Computed values

| Formula | Space group | Method | Compression modulus [GPa] |
|---|---|---|---|
| Mg2RuGa | P63/mmc | PBEsol | 92 |